DFT results

Crystal, Space group, System, Functional, Remark, Result
BiTeSe3, P21/m, conduction-band electrons, r2SCAN with spin–orbit coupling, "The undoped crystal's own electrons and holes change the coefficient by 10 μV/K or more up to 10²¹ per cm³ at 300 K, up to 10²¹ at 600 K and up to 10²¹ at 900 K, and the second set's often at heavier doping and lower temperature too. Those values hang on the overlap, and on giving electrons and holes the same relaxation time. r2SCAN can close a real gap. HSE06 gives these bands no gap", maximum power factor divided by relaxation time at 300 K 0.097 ×10¹⁰ W/(m K² s); maximum power factor divided by relaxation time at 600 K 0.089 ×10¹⁰ W/(m K² s); maximum power factor divided by relaxation time at 900 K 0.14 ×10¹⁰ W/(m K² s)
Y4Zr3O12, P-1, Zr_i, DD-RSH-CAM, -, (+1/0) defect level below the bottom of the conduction band 1.40 eV; (0/-1) defect level below the bottom of the conduction band 0.65 eV